DFT results

[HSE06@PBE] In2AlAs3 (Pm), +1.2% uniaxial strain along [100]: calculated VBM–CBM gap = 0.9 eV
[DFT-LDA] NaGe3 (Pm-3m, no. 221): calculated VBM–CBM gap = 0.0 eV